First-principles data

Within transition-state theory on rev-vdW-DF2//r²SCAN+rVV10, the reaction RuO2(OH)(μ-O)* + H2 → (RuO2(OH)(μ-O)·H2)* (with its H-H bond parted) on methylated amorphous SiO2 (a model of SiOCH), with 2.8 Si-CH3 and 1.4 OH per nm², carrying the product of C-H* + RuO4 → C-(RuO4·H)* (1.45 nm² supercell, gas pressure 10 Pa) (remark: not checked against measurements; a higher saddle may lie on the way; a spin crossing wasn't calculated; one patch of a glass that a learned potential made; the path was followed in a higher electronic state; the slab may have a lower form; with estimated vibrations) is found to have a log10 of the rate constant of the reaction from the adsorbed state in s⁻¹ (250 °C) of -1.7.

Within PBEsol ΔSCF on r²SCAN+rVV10 geometries, an O atom (bonded to O, and to Ti of the surface) of intact adsorbed O2 on bare C54-TiSi2(001) (coverage 0.64 per nm²) (remark: not checked against measurements; the thin slab distorts; the surface is metastable, as it has a lower form; at best metastable, as a reacted form is lower) is found to have a core-level O 1s binding-energy shift (relative to O bonded to 2 H in gaseous H2O, after adding the adsorbate-free surface's work function) of -4.74 eV.

AlN with 8.33% cation-site In doping in the layered-hexagonal (h-BN-type) phase, layers held planar (Al44In4N48 SQS supercell, one configuration, coherent with wurtzite (0001) at 0% biaxial strain) was studied in r²SCAN+rVV10, where its effective coordination number of Al equals 3.4, its mean bond length of Al equals 1.818 Å, its effective coordination number of In equals 3.9, its mean bond length of In equals 2.044 Å, its effective coordination number of N equals 3.3 and its mean bond length of N equals 1.825 Å.

Within LDA on r²SCAN+rVV10 geometries, a shorted capacitor of tetragonal (P4mm) PbTiO3 (001) between SrO-ended SrNbO3(001) electrodes (17 cation planes thick, ending in TiO2, cubic perovskite SrNbO3 strained to fit the film, abrupt single-domain model) (remark: the same calculation in r2SCAN+rVV10 missed its lab check; sensitive to the k-mesh; carriers spilled into the film in r2SCAN+rVV10, so barriers and fields reflect a pinned band edge, not the interface; includes any change in the interface's bonding) is found to have a change in the electron barrier on polarization switching (pointing away from the electrode minus toward it) of 0.54 eV.